Task: estimate the PBE+D3(BJ) result for Al₄TeSeS₂ (#156).
Answer: density 3.241 g/cm³, mean distance to the nearest neighbour 2.438 Å, lattice constant a 3.723 Å and mean distance from the Al site to its 4 nearest neighbours 2.472 Å

Q: What does DFT (PBEsol) give for a sheet of GaIn₅Te₄Se₂ (+3% biaxial strain in its plane)?
A: The electron affinity is 4.4 eV.

Task: estimate the PBE+D3(BJ) result for In2PAs (R3m) (remark: doubtful: the gap is so narrow that the bands may be crossed or inverted).
Answer: calculated smallest direct gap 0.067 eV

Q: What does DFT (PBEsol) give for Li2TaNbS6 (R3)?
A: The hole mass (harmonic mean over directions) is 0.527 m_e.